According to r²SCAN+rVV10, the reaction C8H17S* + H2 → OctSH + H* at a full inhibitor layer of 1-octanethiol (bound by OctSH → C8H17S* + ½ H2; 5.7 per nm²) on bare Ru(0001) surface (surface cell area 1.57 nm²) (remark: this method missed its lab check on layers' densities and losses) has a final-state energy with products adsorbed, relative to reactants at infinite separation of 0.52 eV, a reaction energy from the separated reactants to the separated products of 2.80 eV and a by-product desorption energy of 2.27 eV.

At the optB88-vdW//r²SCAN+rVV10 level, the reaction Ru(tmm)(CO)3 → Ru(tmm)(CO)2* + CO (Ru(tmm)(CO)3 = tricarbonyl(trimethylenemethane)ruthenium) at a full inhibitor layer of aniline (bound by aniline + OH* → C6H6N* + H2O; 4.3 per nm²), less one molecule per cell, on non-crystalline InGaZnO₄ with 6.9 surface OH groups per square nanometer (surface cell area 1.16 nm²) (remark: not checked against measurements; one patch of a glass that a learned potential made; the slab has a lower form) shows a final-state energy with products adsorbed, relative to reactants at infinite separation of 1.87 eV and a reaction energy from the separated reactants to the separated products of 1.26 eV.

At the rev-vdW-DF2//r²SCAN+rVV10 level, the reaction Ru(acac)2(CO)2 → Ru(acac)2(CO)* + CO (Ru(acac)2(CO)2 = bis(acetylacetonato)dicarbonylruthenium) on non-crystalline TiO₂ with 4.1 surface OH groups per square nanometer (surface cell area 1.46 nm²) (remark: not checked against measurements; one patch of a glass that a learned potential made) shows a final-state energy with products adsorbed, relative to reactants at infinite separation of -0.08 eV, a reaction energy from the separated reactants to the separated products of 0.05 eV and a by-product desorption energy of 0.14 eV.

At the rev-vdW-DF2//r²SCAN+rVV10 level, the reaction [C4H9S]* + Ru(tmm)(CO)3 → [C4H9S]Ru(tmm)(CO)2* + CO (Ru(tmm)(CO)3 = tricarbonyl(trimethylenemethane)ruthenium) at a full inhibitor layer of butanethiol (bound by BuSH + NH2* → C4H9S* + NH3; 3.4 per nm²) on Si(100)-(2×1), with one NH2 and one H on each dimer, and every NH2 on the same side of the row (1.18 nm² cell) (remark: not checked against measurements) shows a final-state energy with products adsorbed, relative to reactants at infinite separation of 0.89 eV and a reaction energy from the separated reactants to the separated products of 0.90 eV.